Simulation summary

2H-CuInO2 (space group P63/mmc) was studied in r2SCAN+rVV10, where its mass per unit volume equals 6.45 g/cm³, its energy relative to the most stable decomposition products equals 35 meV atom⁻¹ and its cohesive energy (E_coh) equals 4.48 eV per atom.

orthorhombic perovskite YCoO₃ was studied in r2SCAN+U, where its mass per unit volume equals 6.35 g/cm³.